Nb<sub>2</sub>Ni<sub>2</sub>Zn<sub>3</sub> (C2/m) by DFT-r2SCAN → V/N 14.0 Å^3/atom